Within DFT (PBEsol), Al5RhY [P4/mmm] is found to have an electrical resistivity at 300 K of 10.8 micro-ohm cm.
Sr3YAl8 [P3m1] was studied in DFT (PBEsol), where its electrical resistivity at 300 K equals 31.8 micro-ohm cm.
ZrMg3 [P4/mmm] was studied in DFT (r2SCAN), where its electrical resistivity at 300 K equals 14.8 micro-ohm cm.
Within DFT (r2SCAN), In3P2As [P-3m1] (uniaxial strain ε = -1% along [0001]) is found to have an electrical resistivity at 300 K of 43.2 micro-ohm cm.
Within DFT (PBEsol), Ni2ScCaAs2 [P-3m1] (fixed CaYNi2As2 cell) is found to have an electrical resistivity at 300 K of 31.5 micro-ohm cm.
Within DFT (r2SCAN), RuRh2Ta [P4/mmm] is found to have an electrical resistivity at 300 K of 10.4 micro-ohm cm.
Within DFT (PBEsol), ZnCaSi [C2/m] is found to have an electrical resistivity at 300 K of 37.7 micro-ohm cm.
α-Ta2C [P-3m1] was studied in DFT (r2SCAN), where its electrical resistivity at 300 K equals 13.9 micro-ohm cm. Measurements on it find a resistivity of 49 μΩ cm (293 K).
Within DFT (PBEsol), NiRuMo2 [Pmm2] is found to have an electrical resistivity at 300 K of 29.8 micro-ohm cm.
Within DFT (r2SCAN), TiMo2HfN2 [Pm] (fixed HfZr2TiN2 cell) (remark: doubtful) is found to have an electrical resistivity at 300 K of 125.3 micro-ohm cm.
Within DFT (PBEsol), Ga4CuIr [I422] is found to have an electrical resistivity at 300 K of 29.4 micro-ohm cm.
Within DFT (r2SCAN), MoNiP2 [P6_3/mmc] is found to have an electrical resistivity at 300 K of 21.8 micro-ohm cm.
Within DFT (PBEsol), NbCuZn2 [P4/mmm] is found to have an electrical resistivity at 300 K of 9.2 micro-ohm cm.
Within DFT (PBEsol), Al2NiTi [P4/mmm] is found to have an electrical resistivity at 300 K of 14.2 micro-ohm cm.
Within DFT (PBEsol), TiHf2CN2 [I4/mmm] (fixed Hf2ZrCN2 cell) is found to have an electrical resistivity at 300 K of 19.2 micro-ohm cm.
Within DFT (r2SCAN), AlCa2Ba [P4/mmm] (fixed BaCa2Mg cell) is found to have an electrical resistivity at 300 K of 51.1 micro-ohm cm.